Calculated properties

MgCd2ZnTe4 in Cm
functional: PBE
remark: doubtful
mean electronic dielectric constant ε∞: 8.054
direction-averaged n(0): 2.838

Sc3GaB5Al3N12 in P31m
functional: PBEsol
mean electronic dielectric constant ε∞: 6.340
direction-averaged n(0): 2.518
optical anisotropy Δn (ne − no): -0.115

LiC in Immm
functional: r²SCAN+D3(BJ)
mean electronic dielectric constant ε∞: 3.138
direction-averaged n(0): 1.772

LiAlS2 in C2
functional: PBE+D3(BJ)
mean electronic dielectric constant ε∞: 4.799

ordered In0.25Ga0.25Al0.5P0.75As0.25 in Cm
functional: PBE
remark: doubtful
mean electronic dielectric constant ε∞: 10.02
direction-averaged n(0): 3.166

ordered Cd0.25Mg0.75Se in P-43m
functional: PBE
mean electronic dielectric constant ε∞: 5.208
direction-averaged n(0): 2.282
optical anisotropy Δn (ne − no): 0.000

α-AlF3 in R-3c
functional: PBE
mean electronic dielectric constant ε∞: 1.938
direction-averaged n(0): 1.392
optical anisotropy Δn (ne − no): 0.001
measured: refractive index 1.38 (average index)

spinel zinc indate
functional: PBEsol
remark: doubtful
mean electronic dielectric constant ε∞: 4.778
direction-averaged n(0): 2.186

rutile magnesium fluoride in P4_2/mnm
functional: PBEsol
mean electronic dielectric constant ε∞: 2.040
direction-averaged n(0): 1.428
optical anisotropy Δn (ne − no): 0.013
measured: electronic permittivity 1.91 (rutile), refractive index 1.384 (middle of the visible), size of the birefringence 0.012 (single crystal, green light, optically positive)

K3AgSe2O8 in P-3m1
functional: PBE
mean electronic dielectric constant ε∞: 3.022
direction-averaged n(0): 1.738
optical anisotropy Δn (ne − no): -0.017

ordered Mg0.5Zn0.5Rh2O4 in F-43m
functional: PBE
remark: doubtful
mean electronic dielectric constant ε∞: 8.097
direction-averaged n(0): 2.845

SnPtS2Se2 in Pm
functional: PBE+D3(BJ)
remark: doubtful
mean electronic dielectric constant ε∞: 16.70
direction-averaged n(0): 4.087